Calculated properties

At the DFT (LDA) level, the (100) surface plane of CoNiCu (C2/m) (18.3 Å slab) (remark: doubtful: it includes the strain energy of another functional's geometry) shows a surface energy γ of 2.84 J m⁻². At the DFT-PBE level, the (110) surface plane of zinc blende GaSb (F-43m) (6.5 Å slab) (remark: doubtful: it includes the strain energy of another functional's geometry) shows a surface energy γ of 0.49 J m⁻². According to PET-OMAD-S (machine-learned potential), the (11-20) surface plane of ZnGeCSe (R3m) (3.5 Å slab) has a surface energy γ of 0.51 J m⁻². At the DFT-PBEsol level, the (101) surface of ε-TiH2 (I4/mmm) (7.6 Å film) shows a surface energy γ of 1.53 J m⁻². According to DFT-PBEsol, the (0001) surface plane of Mn3Ir (P63/mmc) (8.0 Å slab) (remark: doubtful) has a surface energy γ of 3.07 J m⁻². According to DFT-PBEsol, the (11-20) surface plane of InAlS3 (R3c) (12.7 Å slab) (remark: doubtful: it includes the strain energy of another functional's geometry) has a surface energy γ of 0.57 J m⁻². According to PET-MAD-S 1.6 (machine-learned potential), the (11-20) surface plane of InBNSb (R3m) (9.0 Å slab) has a surface energy γ of 0.62 J m⁻². At the DFT (r2SCAN) level, the (10-10) surface plane of RuNi (R-3m) (4.5 Å slab) (remark: doubtful: it includes the strain energy of another functional's geometry) shows a surface energy γ of 2.72 J m⁻². At the DFT-PBEsol level, the (100) surface of La2Sb (I4/mmm) (9.3 Å film) (remark: doubtful: it includes the strain energy of another functional's geometry) shows a surface energy γ of 1.02 J m⁻². At the DFT (LDA) level, the (111) surface plane of bcc W (4.6 Å slab) shows a surface energy γ of 3.94 J m⁻². Measurements on W (Im-3m) find a mean surface energy of 2.9 J/m² (crystal-vapour). At the DFT-PBE level, the (11-20) surface plane of ScGaN2 (P3m1) (8.5 Å slab) shows a surface energy γ of 1.29 J m⁻². According to MACE-MPA-0 (machine-learned potential), the (0001) surface plane of Co2AlSi2 (P-3m1) (18.5 Å slab) has a surface energy γ of 1.65 J m⁻². At the PET-OMat-S (machine-learned potential) level, the (11-20) surface plane of Hg5S3Se2 (R3m) (4.2 Å slab) shows a surface energy γ of 0.08 J m⁻². At the rev-vdW-DF2 level, the (10-10) surface plane of TiSe (P63/mmc) (11.6 Å slab) (remark: doubtful: it includes the strain energy of another functional's geometry) shows a surface energy γ of 1.13 J m⁻². At the DFT-PBE level, the (010) surface plane of TiWGa6 (C2/m) (5.7 Å slab) shows a surface energy γ of 1.31 J m⁻². At the LAK level, the (10-10) surface plane of Na2LiF3 (P-3m1) (11.0 Å slab) (remark: doubtful: it includes the strain energy of another functional's geometry) shows a surface energy γ of 0.89 J m⁻². At the DFT-PBEsol level, the (11-20) surface plane of AlBSb2 (R3m) (8.0 Å slab) shows a surface energy γ of 0.54 J m⁻². According to PET-OMat-S (machine-learned potential), the (100) surface plane of Y2Ni2Ge (Immm) (8.2 Å slab) has a surface energy γ of 1.26 J m⁻². At the DFT-PBEsol level, the (110) surface plane of VPtSi (F-43m) (6.1 Å slab) shows a surface energy γ of 1.98 J m⁻². According to SevenNet-l3i5 (machine-learned potential), the (110) surface plane of RuCoNiGe6 (Imm2) (6.6 Å slab) has a surface energy γ of 0.78 J m⁻². At the PET-OMAD-S+D3(BJ) (machine-learned potential) level, the (110) surface plane of NbP (I41md) (8.2 Å slab) shows a surface energy γ of 3.25 J m⁻². At the WC level, the (001) surface plane of CoAl2 (I4/mmm) (16.6 Å slab) (remark: doubtful: it includes the strain energy of another functional's geometry) shows a surface energy γ of 1.78 J m⁻². At the r2SCAN+rVV10 level, the (11-20) surface plane of In5P2AsSb2 (R3m) (8.7 Å slab) (remark: doubtful: it includes the strain energy of another functional's geometry) shows a surface energy γ of 0.57 J m⁻². At the DFT (LDA) level, the (10-10) surface plane of trigonal Li2ZrF6 (8.6 Å slab) (remark: doubtful: it includes the strain energy of another functional's geometry) shows a surface energy γ of 0.54 J m⁻². According to DFT-PBE, the (101) surface of RuNiSi4 (P4/mmm) (6.4 Å film) (remark: doubtful: it includes the strain energy of another functional's geometry) has a surface energy γ of 1.10 J m⁻². According to PET-MAD-S 1.6+D3(BJ) (machine-learned potential), the (10-10) surface of hexagonal LiZnSb (P63mc) (7.7 Å film) has a surface energy γ of 1.19 J m⁻². According to PBEsol+D3, the (001) surface plane of distorted antiperovskite Ca3NAs (6.6 Å slab) (remark: doubtful: it includes the strain energy of another functional's geometry) has a surface energy γ of 1.17 J m⁻². According to DFT (r2SCAN), the (001) surface of Ba5P4 (Pnma) (8.4 Å film) (remark: doubtful: it includes the strain energy of another functional's geometry) has a surface energy γ of 0.43 J m⁻². According to PET-MAD-S 1.6 (machine-learned potential), the (11-20) surface plane of Cd3Hg2S3Se2 (R3m) (6.4 Å slab) has a surface energy γ of 0.37 J m⁻². At the rev-vdW-DF2 level, the (0001) surface plane of CrSi2-type TaGe2 (13.5 Å slab) (remark: doubtful: it includes the strain energy of another functional's geometry) shows a surface energy γ of 1.93 J m⁻². At the DFT-PBEsol level, the (001) surface plane of GeSiO4 (P21/c) (9.4 Å slab) shows a surface energy γ of 1.81 J m⁻². At the DFT (LDA) level, the (11-20) surface plane of CuInS2 (P63/mmc) (3.9 Å slab) (remark: doubtful: it includes the strain energy of another functional's geometry) shows a surface energy γ of 0.36 J m⁻².